Computed values

formula & symmetry & theory & modulus of elasticity in shear [GPa] & Young's modulus E [GPa] \\
\hline
trigonal Be$_{3}$Ni$_{2}$Si & No. 164 & PBE & 71 & 188 \\